compound & space group & system & theory & remark & result \\
\hline
InIr$_{2}$Ti & I4/mmm & lattice parameters set to HfIr$_{2}$In values & LDA & - & D(E) averaged from about 0.2 eV below to about 0.2 eV above E$_{F}$ 0.301 states/eV per atom; average Fermi velocity 6.583 10⁵ m/s \\
Al$_{3}$AuCu$_{2}$Zr$_{3}$ & P$\bar{6}$2m & - & HSE06 & - & average volume per atom 17.3 Å3/atom \\
LuNbS3O & C2 & - & r2SCAN & doubtful: the cell and its end members may not have kept one structure & mixing energy relative to LuNbO$_{4}$ and LuNbS$_{4}$ in the C2/c structure 123.8 meV/atom \\
ordered Ba$_{0.75}$Ca$_{0.25}$Se & P4/mmm & -4.5% [110] uniaxial strain, lateral dimensions fixed & r2SCAN & - & softest optical mode frequency at q = 0 (negative if unstable) 37.55 cm⁻¹; average electronic part of the relative permittivity 4.960; n$_{avg}$ (long-wavelength limit, mean over directions) 2.227 \\
S$_{4}$SnTi & P$\bar{3}$m1 & +2.25% isotropic strain within the (0001) plane & PBEsol+DMFT & - & largest lasting magnetic moment of any d shell in the paramagnetic regime 0.015 Bohr magnetons; instantaneous d-shell moment (maximum over sites) 1.412 Bohr magnetons \\
ZnTiIrGa & F-43m & - & LC-ωPBE & - & calculated E$_{g}$ 4.60 eV \\
LiCu2Si & Fm-3m & - & HSE06 & - & softest optical mode frequency at q = 0 (negative if unstable) 132.0 cm⁻¹ \\
IrMo & P4/mmm & - & optB88-vdW & - & softest optical mode frequency at q = 0 (negative if unstable) 128.6 cm⁻¹ \\
monoclinic AlNbO4 & C2/m & +3% uniaxial strain along [010] & rev-vdW-DF2 & - & calculated E$_{g}$ 3.50 eV \\
NZr$_{2}$ & Pnnm & - & LDA & doubtful: it includes the strain energy of another functional's geometry & heat of formation -1.55 eV atom⁻¹ \\
Ta10AgAu & C2/m & - & HSEsol & - & calculated E$_{g}$ 0.00 eV \\
Ag$_{2}$GeHgS$_{2}$Se$_{2}$ & Fmm2 & - & HSE06 & - & calculated E$_{g}$ 0.83 eV \\